{"formula": "InTi2B2", "sg": "P-6m2, No. 187", "xc": "r²SCAN", "ΔEf [eV atom⁻¹]": -0.80}
{"formula": "zinc hydride (ZnH2)", "sg": "Cmce, No. 64", "xc": "rev-vdW-DF2", "ΔEf [eV atom⁻¹]": 0.29}
{"formula": "BaBi3O4SeI", "sg": "Pm", "xc": "r²SCAN", "ΔEf [eV atom⁻¹]": -1.50}
{"formula": "ordered NiSb0.5As0.5", "sg": "P-6m2, No. 187", "xc": "r²SCAN", "ΔEf [eV atom⁻¹]": -0.24}
{"formula": "Zn2Cu4Sr", "sg": "P2_1/c, No. 14", "xc": "r²SCAN", "ΔEf [eV atom⁻¹]": -0.09}
{"formula": "V2GaKO7", "sg": "P2_1, No. 4", "xc": "r2SCAN+U", "ΔEf [eV atom⁻¹]": -2.33}
{"formula": "Mn3Co3Ge2Te4", "sg": "P-6m2, No. 187", "xc": "PBEsol", "ΔEf [eV atom⁻¹]": -0.14}
{"formula": "ordered Ga0.25Al0.75As", "sg": "P3m1, No. 156", "xc": "r2SCAN+rVV10", "ΔEf [eV atom⁻¹]": -0.56}